DFT results

formula; space group; case; method; remark; result
HfSiO4; I41/amd; La on Hf's site next to Ti on Hf's site, charge +1, spin 1, about C1 symmetry, nucleus: La with 8 O at 2.31 to 2.46 Å, part of the defect, 4.83 Å from the atom with the most spin; DD-PBE0 on HSE06 geometries; -; net spin on the atom (in its Voronoi cell) 0.007 electrons
diamond-cubic Ge; No. 227; C-vacancy complex, at the measured lattice, charge -1, spin 1/2, about Cs symmetry, nucleus: Ge with 4 Ge at 2.44 to 2.48 Å, 3.55 Å from the atom with the most spin, mean of 2 alike; DD-PBE0 on HSE06 geometries; sensitive to the k-mesh; net spin on the atom (in its Voronoi cell) 0.041 electrons
α-quartz O2Si; -; substitutional Os on the Si site, charge +2, spin 1, about C2 symmetry, nucleus: Si with 4 O at 1.58 to 1.72 Å, 3.27 Å from the atom with the most spin, mean of 2 alike; PBEsol on HSE06 geometries; the ground state is unsure; net spin on the atom (in its Voronoi cell) 0.007 electrons
diamond cubic Si; -; Co interstitial defect, charge 0, spin 1/2, about D3d symmetry, nucleus: Si with 4 Si at 2.36 Å, 5.9 Å from the atom with the most spin, mean of 12 alike; DFT-HSE06; not HSE06's ground state; "net spin on the atom (in its Voronoi cell) -0.002 electrons; net s spin on the atom (in its PAW sphere) -0.001 electrons"
HfO4Zr; No. 7; substitutional W on the Hf site paired with substitutional Mg on the Hf site, polar orthorhombic phase, Hf and Zr in alternate (001) planes, charge -2, spin 1, about C1 symmetry, nucleus: Zr with 7 O at 2.07 to 2.31 Å, 3.4 Å from the atom with the most spin; PBEsol on HSE06 geometries; -; net spin on the atom (in its Voronoi cell) 0.013 electrons
monoclinic HfO2; P21/c; Mg on Hf's site next to Nb on Hf's site, charge -2, spin 1/2, about C1 symmetry, nucleus: Hf with 7 O at 2.05 to 2.25 Å, 3.39 Å from the atom with the most spin; r²SCAN on HSE06 geometries; -; net spin on the atom (in its Voronoi cell) 0.009 electrons
4H-CSi; No. 186; substitutional P on the Si site paired with substitutional Be on the Si site, 4H polytype, charge 0, spin 1/2, on the hexagonal site of Si and the quasi-cubic site of Si, about C1 symmetry, nucleus: P with 4 C at 1.78 to 1.84 Å, part of the defect, 4.51 Å from the atom with the most spin; PBEsol on HSE06 geometries; -; net spin on the atom (in its Voronoi cell) 0.003 electrons
alpha-Al2O3; -; Ir interstitial defect, charge +2, spin 1/2, about Ci symmetry, nucleus: Ir with 6 O at 2.03 to 2.22 Å and 2 Al at 2.29 Å, part of the defect and with the most spin; r²SCAN on HSE06 geometries; -; net spin on the atom (in its Voronoi cell) 0.649 electrons
wurtzite GaN; -; substitutional Re on the Ga site, charge +2, spin 1, about C3v symmetry, nucleus: Re with 4 N at 1.91 to 1.94 Å, part of the defect and with the most spin; PBEsol on HSE06 geometries; -; net spin on the atom (in its Voronoi cell) 1.234 electrons
zincblende InP; -; P vacancy paired with substitutional C on the P site, charge +1, spin 1/2, about Cs symmetry, nucleus: In with 3 P at 2.52 Å, 4.43 Å from the atom with the most spin, mean of 2 alike; DFT-HSE06; this charge is never the stable one; "net spin on the atom (in its Voronoi cell) 0.155 electrons; net s spin on the atom (in its PAW sphere) 0.006 electrons; net p spin on the atom (in its PAW sphere) 0.066 electrons; net d spin on the atom (in its PAW sphere) 0.004 electrons"
monoclinic ZrO2; P21/c; F on O's site next to interstitial F, charge -1, spin 1/2, on the O site with 3 Zr at a mean 2.09 Å, about C1 symmetry, nucleus: Zr with 7 O at 2.07 to 2.32 Å, 3.37 Å from the atom with the most spin; DD-PBE0 on HSE06 geometries; -; net spin on the atom (in its Voronoi cell) 0.079 electrons
rutile GeO2; -; substitutional Sc on the Ge site, charge 0, spin 1/2, about Cs symmetry, nucleus: Sc with 6 O at 1.96 to 2.16 Å, part of the defect, 2.16 Å from the atom with the most spin; DD-PBE0 on HSE06 geometries; -; net spin on the atom (in its Voronoi cell) -0.008 electrons
zincblende AsGa; No. 216; antisite Ga on the As sublattice paired with substitutional B on the Ga site, charge +1, spin 1/2, about Cs symmetry, nucleus: Ga with 4 As at 2.45 to 2.47 Å, 6.24 Å from the atom with the most spin, mean of 2 alike; DFT-HSE06; probably depends on the cell's size; "net spin on the atom (in its Voronoi cell) 0.018 electrons; net s spin on the atom (in its PAW sphere) 0.001 electrons; net p spin on the atom (in its PAW sphere) 0.013 electrons; net d spin on the atom (in its PAW sphere) 0.003 electrons"
zircon-type O4SiZr; -; O vacancy paired with substitutional La on the Zr site, charge +2, spin 1/2, about C1 symmetry, nucleus: Si with 4 O at 1.60 to 1.65 Å, 1.65 Å from the atom with the most spin; r²SCAN on HSE06 geometries; the defect's images may have set the spin's place; net spin on the atom (in its Voronoi cell) -0.010 electrons
tetragonal rutile O2Sn; -; substitutional Zn on the Sn site paired with substitutional Al on the Sn site, charge -2, spin 1/2, about Cs symmetry, nucleus: Sn with 6 O at 2.06 to 2.10 Å, 3.56 Å from the atom with the most spin; r²SCAN on HSE06 geometries; -; net spin on the atom (in its Voronoi cell) -0.001 electrons
sinoite (N2OSi2); -; substitutional Mn on the Si site, charge -2, spin 5/2, about C1 symmetry, nucleus: Si with 3 N at 1.64 to 1.75 Å and 1 O at 1.65 Å, 3.01 Å from the atom with the most spin, mean of 2 alike; PBEsol on HSE06 geometries; -; net spin on the atom (in its Voronoi cell) 0.018 electrons
cubic diamond (C); -; Sn substitutional paired with a Be substitutional, charge -1, spin 1/2, about C3v symmetry, nucleus: C with 3 C at 1.50 to 1.51 Å and 1 Sn at 1.93 Å, 3.3 Å from the atom with the most spin, mean of 3 alike; r²SCAN on HSE06 geometries; -; net spin on the atom (in its Voronoi cell) 0.023 electrons
2H-AlN; -; substitutional Se on the N site, charge 0, spin 1/2, about Cs symmetry, nucleus: Al with 3 N at 1.88 to 1.89 Å, 1 Se at 2.36 Å and 2 Al at 2.62 to 2.64 Å, with the most spin; DFT-HSE06; -; "net spin on the atom (in its Voronoi cell) 0.291 electrons; net s spin on the atom (in its PAW sphere) 0.029 electrons; net p spin on the atom (in its PAW sphere) 0.069 electrons; net d spin on the atom (in its PAW sphere) 0.024 electrons"
zinc-blende SiGe; F-43m; Ag on Si's site, an ordered alloy, charge +1, spin 1, about Cs symmetry, nucleus: Si with 4 Ge at 2.37 to 2.40 Å, 4.72 Å from the atom with the most spin, mean of 2 alike; PBEsol on HSE06 geometries; -; net spin on the atom (in its Voronoi cell) 0.036 electrons
beta-N4Si3; No. 176; substitutional Hf on the Si site paired with substitutional Hf on the Si site, charge -1, spin 1/2, about C1 symmetry, nucleus: Si with 4 N at 1.68 to 1.74 Å, 3.24 Å from the atom with the most spin; PBEsol on HSE06 geometries; -; net spin on the atom (in its Voronoi cell) 0.002 electrons
antiferrodistortive O3SrTi; -; substitutional Ag on the Ti site, charge -1, spin 1, about C1 symmetry, nucleus: Ti with 6 O at 1.88 to 2.05 Å, 3.93 Å from the atom with the most spin, mean of 2 alike; DFT-HSE06; some of the distortion may be the host's own; "net spin on the atom (in its Voronoi cell) 0.018 electrons; net s spin on the atom (in its PAW sphere) 0.003 electrons; net p spin on the atom (in its PAW sphere) 0.007 electrons; net d spin on the atom (in its PAW sphere) 0.017 electrons"
zinc-blende GaP; F-43m; Si on Ga's site next to Te on P's site, charge +1, spin 1/2, about C3v symmetry, nucleus: Te with 3 Ga at 2.64 Å and 1 Si at 2.87 Å, part of the defect, 2.87 Å from the atom with the most spin; r²SCAN on HSE06 geometries; this charge is never the stable one; net spin on the atom (in its Voronoi cell) 0.033 electrons